crystal; symmetry; method; ΔH_f [eV per atom]
BaMgO4; C2, monoclinic; PBEsol; -1.71